First-principles data

According to r2SCAN+rVV10, the reaction SnCl2(g) → SnCl2* (addition to dangling bonds; the Sn atom bridges the two sites) at the two atoms of one dimer (bare Si and bare Si) on otherwise Cl-covered Si(001)-2×1 (2.36 nm² cell) has a length of the new Sn-Si bond in the product (shorter of two) of 2.63 Å and a length of the new Sn-Si bond in the product (longer of two) of 2.63 Å.